DFT results

Compound & Case & Functional & Remark & ΔE_pass relative to F₂ molecules, EF at mid-gap of a-InGaZnO₄ (negative = exothermic) [eV] & ΔE of the reaction defect + HF → passivated defect + 1/2 H₂ at EF = midgap of amorphous InGaZnO₄ (ΔE < 0 exothermic) [eV] \\
\hline
O vacancy with added F near the amorphous SiO₂/amorphous InGaZnO₄ interface (model 2) & 2.3 Å into the amorphous InGaZnO4 from interface 1 & HISS & one site in one model; the defect moves or rebonds away from this site; an unsure charge correction; a lower structure may be missing; not checked against measurements & -1.86 & 1.18 \\